r2SCAN+rVV10 run on amorphous SiO2 with 4.1 OH per nm², reaction Al(iBu)3 → AlC8H18* + C4H9* (Al(iBu)3 = triisobutylaluminium), 1.45 nm² cell (remark: one patch of a glass that a learned potential made; the slab has a lower form) finished: C-Si distance at the transition state (a bond that the reaction forms) = 2.40 Å, Si-O distance at the transition state (a bond that the reaction breaks) = 1.78 Å, lower bound on the transition state's imaginary frequency = 110 cm-1
TASK run on interstitial H near the interface of nitrided SiO2 on 4H-SiC(11-20), 1.5 Å into the amorphous SiO2 from interface 2, bonded to 1 N at charge +1, bonded to 1 Si at charge -1 (remark: one site in one model; its depth differs with its charge; the same calculation in HSE06 missed its lab check) finished: transition level above valence band of 4H-SiC (+1/-1) = 2.16 eV
CCSD(T)//ωB97X-D3(BJ) run on electron-impact fragmentation of SiHF₂I gas into the cation SiF₂I⁺ and the atomic anion H⁻ (remark: not checked against measurements) finished: thermochemical threshold energy at 0 K = 11.34 eV
transition-state theory on PBEsol with r2SCAN+rVV10's prefactor run on Au adatom on Au(111), 3% biaxial compression (remark: not checked against measurements) finished: rate per path of hopping in the easiest direction (25 °C) = 4.3e+10 s⁻¹